Simulation summary

compound & symmetry & functional & average Rb-site bond length (12 nearest neighbors) [Å] \\
\hline
Rb$_2$HfCl$_4$Br$_2$ & C2/m & HSE06 & 3.733 \\